Calculated properties

Rb3VSe4 in I-43m, no. 217 by LDA => enthalpy of formation -1.00 eV/atom
CrFe4Ni in F-43m, no. 216 by HSEsol => calculated VBM–CBM gap 0.00 eV
Mg2YPd2 in I4/mmm, no. 139, fixed Mg2YNi2 cell by HISS (remark: without LO-TO splitting) => highest Γ-point phonon frequency 374 cm-1
SrCaIr4Ge4 in Cmmm, no. 65, (001) biaxial strain, ε = +0.5% by optB88-vdW => volume 19.2 Å3/atom
MoZn2Al in P4/mmm, no. 123 by HSE06 => compression modulus 145 GPa
LiAgIn2S4 in I-4 by HSE06 => volume 23.8 Å3/atom
Cs2Cd2SnTe4 in C2/m, no. 12, uniaxial strain ε = -1% along [100] by r2SCAN => strain energy per atom 0.426 meV/atom, uniaxial stress (tension positive) -0.352 GPa
CsNaPbF6 in P312, no. 149 by optB88-vdW (remark: doubtful) => directionally averaged hole effective mass (harmonic mean) 6.355 m_e